Simulation summary

A Ti atom (bonded to 5 N at 2.00 to 2.13 Å and 1 F at 2.17 Å; bonded to the added F; 4.1 Å into the electrode from the electrode's outer plane) at interstitial F (2.3 Å into the electrode from the electrode's outer plane) in a stack of amorphous HfO2 between TiN(001) electrodes with 5.2 more O per nm² was studied in r2SCAN (remark: one small model of the interface; the stack has a lower, rebuilt form; includes a wider rearrangement of the stack; atoms move off their sites; a lower structure may be missing), where its net atomic charge of Ti from Bader analysis of the ground state equals 1.80 e.
Within r²SCAN on r²SCAN+rVV10 geometries, a surface Ti atom (bonded to 5 N, and to O of the adsorbate; 0.1 Å below the adsorbate-free surface's top heavy atom) beside intact adsorbed SiMe3(OMe) on bare TiN(100) (coverage 0.86 per nm²) is found to have a Bader atomic charge q(Ti) in the electronic ground state of 1.86 e and a Q_Bader of Ti (final state, incl. core-hole charge) of 1.49 e.
A Ti atom (bonded to 4 Br, and to 2 O of the surface) of intact adsorbed TiBr4 on non-crystalline Al₂O₃ carrying 7.2 OH per nm² of surface (coverage = 0.90/nm2) was studied in r²SCAN on r²SCAN+rVV10 geometries (remark: one small patch, and a learned potential made the glass; the surface is metastable, as it has a lower form; partly dissociated, with a bond stretched by over 18%; a bond of the surface opens), where its Bader atomic charge q(Ti) in the electronic ground state equals 2.05 e.
Within r2SCAN, an aluminum atom occupying a titanium lattice site in anatase titania (I4₁/amd) (charge -1, atom: Ti with 6 O at 1.87 to 2.00 Å, 3.7 Å from the defect) is found to have a ground-state q_Bader(Ti) of 2.32 e and a change in Ti Bader charge relative to the perfect crystal of -0.01 e.
Within r²SCAN on r²SCAN+rVV10 geometries, a surface Ti atom (bonded to 7 Si, and to O of the adsorbate; 0.1 Å below the adsorbate-free surface's top heavy atom) beside reacted O3 (split into 3 × O (on Si and Ti)) on bare C54-TiSi2(001) (coverage 0.64 per nm²) (remark: the thin slab distorts; the surface is metastable, as it has a lower form; other products may be lower) is found to have a Bader atomic charge q(Ti) in the electronic ground state of 1.29 e and a Q_Bader of Ti (final state, incl. core-hole charge) of 0.89 e.
Within r²SCAN+rVV10, a single Ti adatom on freestanding graphene with one C vacancy, lattice expanded 2% in both in-plane directions (in its adsorbed configuration) is found to have a Bader partial charge of titanium of 1.59 e, a Hirshfeld magnetic moment of Ti of 0.00 μ_B, a total magnetisation of 0 μ_B and a distance of closest approach between Ti and C atoms of 1.92 angstrom.
Titanium diffusion by exchange with a vacancy in Mo (molybdenum) (Im3̄m) (occupying the Mo lattice site, associated with a missing Mo atom) was studied in r2SCAN, where its Bader charge of Ti in the lowest-energy configuration equals 1.21 e, its Ti magnetic moment in the lowest-energy configuration equals 0.0 μ_B, its relaxation volume in the lowest-energy state equals -6.2 Å3 and its d_min(Ti-Mo) in the lowest-energy configuration equals 2.74 angstrom.
Within r²SCAN on r²SCAN+rVV10 geometries, a Ti atom (bonded to 4 I, and to Ni of the surface) of intact adsorbed TiI4 on bare NiAl(110) (coverage 1.08 per nm²) (remark: at best metastable, as a reacted form is lower) is found to have a Bader atomic charge q(Ti) in the electronic ground state of 1.48 e, a Q_Bader of Ti (final state, incl. core-hole charge) of 1.09 e and a Bader electrons gained by the adsorbate upon core-hole creation (overestimates the charge transfer) of 1.26.